When CsBaBiWO6 (F-43m) is calculated with r2SCAN, the enthalpy of formation is -2.23 eV atom⁻¹.